DFT results

the BaCuF$_4$ (010) surface (space group No. 36) (t$_{film}$ = 21.4 Å) was studied in r2SCAN, where its largest spin moment on one atom equals 0.796 μB.

MnZnO2 (space group P1) was studied in PBE, where its largest spin moment on one atom equals 3.775 μB.

AuCrO2 (space group C2/m) was studied in r2SCAN+rVV10, where its largest spin moment on one atom equals 2.319 μB.

The neutral Sc vacancy (site 1 of 2) in ordered Sc$_{0.8}$Al$_{0.2}$N (space group No. 12) (30-atom host supercell) was studied in TPSS, where its largest spin moment on one atom equals 0.187 μB.